1. tetragonal Cs2HAuCl6 [I4/mmm]: PET-OMat-S (machine-learned potential) C11 11.50 GPa, C12 11.77 GPa, C13 3.94 GPa, C33 17.30 GPa, C44 -0.17 GPa
2. Mn3Co4Ga [P4/mmm]: PBEsol+DMFT largest paramagnetic-state d-shell local moment at long times 3.295 Bohr magnetons, largest instantaneous d-shell moment m_inst 3.505 Bohr magnetons